Compound  System  Theory  Remark  Length of the breaking C-C bond at the TS [angstrom]  ν_imag of the transition state (magnitude, slab frozen) [cm-1]  net adsorbate charge at the transition state from Bader analysis [e]  ΔZPE‡ (forward) [eV]
decomposition of *CCHC to *CHC and *C on N-modified Rh(111) (N adatom coverage 6.0 nm⁻²)  cell cross-section 1.01 nm^2  rev-vdW-DF2  the layer has a lower arrangement that the search missed  2.38  102  -0.56  -0.10